As2Se5 [Fdd2], I substituting for Se (next to 1 As and 1 Se), 1 in 20 / PBEsol+D3 (remark: doubtful: it includes the strain energy of another functional's geometry) / substitutional energy -0.06 eV
TaSn₂S₃Se₃ [P3m1], neutral missing tantalum atom (VTa), 36 atoms per supercell / LDA / near-Fermi-level density of states (DOS, window half-width ≈ 0.4 eV) 0.224 states/eV per atom
Y₅Te [P4/mmm], (1 1 0) slab, 13.4 Å thick / HISS / work function 2.85 eV
VGe2 [Fmmm] / MS2 / near-Fermi-level density of states (DOS, window half-width ≈ 0.4 eV) 0.469 states/eV per atom